Calculated properties

| Compound | Space group | Case | Method | Remark | Defect formation energy [eV] |
|---|---|---|---|---|---|
| Ti2CGe MAX phase | P63/mmc | neutral C interstitial, 32-atom cell, from the pure elements | SevenNet-0 (machine-learned potential) | - | 1.47 |
| trigonal Y₃Sc₃IrTe₂ | P31m | neutral Ir self-interstitial, 27-atom host supercell, chemical potentials taken from the elemental phases | HSE06 | doubtful: it includes the strain energy of another functional's geometry | -0.29 |
| cubic USb | Fm3̄m | neutral Sb self-interstitial, Sb-rich limit, 32-atom supercell | PBEsol | - | 2.63 |
| HfRh2Zn | P4/mmm | neutral Zn vacancy, 32-atom cell, from the pure elements | rev-vdW-DF2 | doubtful: it includes the strain energy of another functional's geometry | 2.35 |